DFT results

clean nickel (111) surface, ordered monolayer of the alcohol C4H10O (R-OH → RO* + ½ H2, R = butyl), packing density 4.81 molecules/nm², 1 per supercell by r2SCAN+rVV10 on rev-vdW-DF2 geometries (remark: not checked against measurements; uncertain by about 0.2 μB) => change in slab spin moment due to the molecular overlayer (ferromagnetic state) -0.2 μB per molecule